Computed values

compound	space group	system	theory	remark	result
an extra Co atom in amorphous ZrSiO4	-	charge +2, mean over cells	DD-PBE0 on r²SCAN geometries	not checked against measurements; a learned potential made the glass	barrier to migrate 10 Å from its lowest site 1.85 eV
(111) MgO/CaO superlattice in the rock-salt structure	-	3 and 1 cation planes in turn, stress-free, space group R-3m, pseudocubic axes a ≤ b ≤ c	DFT (LDA)	not checked against measurements	lattice constant a 4.306 Å; lattice constant b 4.306 Å; lattice constant c 4.306 Å; volume per formula unit 19.96 Å³; largest deviation of a cell angle from 90° 0.2 degrees
a 2-atom W cluster on α-cristobalite SiO2(101) with 2.4 OSiMe3 and 2.4 OH per nm²	-	unreacted with the surface	r²SCAN+rVV10	this method missed its lab check; may include a change of the surface itself; an atom lies within the surface; rests on an intact structure that is metastable against reacting with the surface	energy of the heaped or upright form less the flat-lying form 0.03 eV
wurtzite AlN	P63mc	Be on Al's site next to Zr on Al's site, charge +1, spin 1/2, about C1 symmetry, nucleus: Al with 4 N at 1.87 to 1.89 Å, 1.88 Å from the atom with the most spin	hybrid DFT (HSE06)	-	quadrupole coupling eQVzz/h of ²⁷Al -3.58 MHz; field-gradient asymmetry η 0.39; net spin on the atom (in its Voronoi cell) -0.001 electrons; net s spin on the atom (in its PAW sphere) -0.003 electrons; net p spin on the atom (in its PAW sphere) -0.005 electrons; net d spin on the atom (in its PAW sphere) 0.004 electrons
amorphous In-Ga-Zn oxide (In:Ga:Zn = 2:1:2)	-	O atom (bonded to 3 In and 1 Zn; to 2 In and 1 Zn without the defect; 3.62 Å from the defect) at interstitial H (charge -1; as a hydroxyl; nearest metals In at 2.6 Å, In at 2.7 Å, Ga at 2.7 Å, In at 2.8 Å and In at 3.0 Å)	LAK on r²SCAN geometries	such values missed their lab check; a learned potential made the glass; it may ionize in a larger cell; metals trap two of the electrons, and in HSE06 such forms are almost never as stable as charge +1; includes a lasting rearrangement of the glass	quadrupole coupling C_Q of ¹⁷O -2.47 MHz
unpassivated (110) face of rutile-structured TiO₂	-	ordered monolayer of the carboxylic acid C9H18O2 (R-COOH → RCOO* + H*, R = octyl, H* on a surface anion), 3.49 molecules per nm², 2 per cell	rev-vdW-DF2	this kind of calculation missed its lab check; sensitive to the slab's thickness; such tilts were far too large	mean tilt of the tails from the surface normal 51.5 degrees
bilayer of WSiGeN4 (N-Ge-N-W-N-Si-N from the bottom) on MoSi2N4 in AbBcBbA AcCbCcA stacking	-	sites lettered from the bottom, anions in capitals, strained to a common lattice	optB86b-vdW	not checked against measurements	energy relative to AbBcBbA BaAcAaB stacking 74.74 meV per unit cell; interlayer spacing between the facing atomic planes 3.409 Å; electrostatic potential step (vacuum above minus below) 535.9 mV
4H-polytype SiC, (0001) surface with bilayer steps, remaining dangling bonds terminated by H	-	reaction H(g) + CH3* → CH4(g) (abstraction by a radical) at a surface C atom at a step's edge, a neighbouring C bears H, 2.62 nm² cell	transition-state theory on HSE06-D3(BJ)//r²SCAN+rVV10	r2SCAN+rVV10 missed its lab check on barriers	log10 of the rate of crossing the barrier in s⁻¹ (from the gas at 1 Torr, per free site, 1100 °C) 1.5; log10 of the rate of crossing the barrier in s⁻¹ (from the gas at 1 Torr, per free site, 1350 °C) 2.1; log10 of the rate of crossing the barrier in s⁻¹ (from the gas at 1 Torr, per free site, 1600 °C) 2.5
V_O near the interface of amorphous Al₂O₃ deposited on monolayer WSe₂	-	1.7 Å into the amorphous Al2O3 from interface 1, at a site bonded to 3 Al	r²SCAN+rVV10	one site in one model; not converged with the cell's size; a lower structure may be missing; the same calculation in HSE06 missed its lab check	effective correlation energy U (charge +1) -0.11 eV
the reaction Si2H6* → 2 SiH3* on Co/Si-terminated CoSi(100) precovered with 3.2 Me-amd per nm²	-	1.56 nm² cell, Me-amd: N,N'-dimethylacetamidinate	r²SCAN+rVV10//rev-vdW-DF2	the same calculation in rev-vdW-DF2 missed its lab check on clean surfaces' barriers; it may split as it lands; the layer has a lower arrangement that the search missed; the saddle has no imaginary mode on a rigid slab; the slab's lower magnetic state isn't used	activation barrier from the adsorbed reactant 0.39 eV
galena (lead sulphide)	Fm3̄m, no. 225	Ga replacing Pb	DD-RSH-CAM	-	distance from the Ga atom to its nearest neighbour, S (charge +1) 2.31 Å; displacement of the Ga atom from the lattice site (charge +1) 0.67 Å
Zr(NEtMe)4 adsorbed on Si(100)-(2×1), with one NH2 and one H on each dimer, and every NH2 on the same side of the row	-	coverage 0.42 per nm², intact	r²SCAN+rVV10	-	net Bader charge on the adsorbate -0.01 e; vacuum level shift on adsorption 0.12 eV
HI(ads) → H(ads) + I(ads) on Ru(0001) at 11.8 nm⁻² F precoverage	-	1.02 nm² cell	rev-vdW-DF2	this method missed its lab check on clean surfaces' barriers; the clean surface's value is doubtful	energy of the transition state less that on the clean surface, both relative to the gas 0.80 eV
shorted metal-ferroelectric-metal structure of Pca2_1 ZrO₂(001) with Ti-terminated TiN(111) as top and bottom electrodes	-	8 cation planes thick, rock-salt TiN strained to fit the film, abrupt single-domain model, polarization counted from cubic fluorite, with 1/2 O added and 1/2 H added for each outermost cation at its top interface, polarized toward the top interface	r²SCAN+rVV10	not checked against measurements; includes any change in the interface's reconstruction	energy change from the stoichiometric interface (relative to O2 and H2 at 0 K, uncorrected) -6.42 eV per OH added
diamond-cubic germanium	-	substitutional Ir impurity, charge -1	hybrid DFT (HSE06)	rough, as its electronic state depends on the k-points; rough, as an atom is too loosely held to be harmonic; the force constants are rough	stretching force constant between Ir and Ge (the 4 nearest Ge) 11.1 eV/Å²
monoclinic gallia	-	Li replacing Ga, charge -1, spin 1/2, on the Ga site with 4 O at a mean 1.84 Å, about Cs symmetry, nucleus: Ga with 6 O at 1.93 to 2.10 Å, 2.01 Å from the atom with the most spin, mean of 2 alike	hybrid DFT (HSE06)	the isotropic part lacks core polarization	isotropic ⁶⁹Ga hyperfine coupling a -67.5 MHz; axial ⁶⁹Ga hyperfine coupling b (A∥ = a + 2b) -0.91 MHz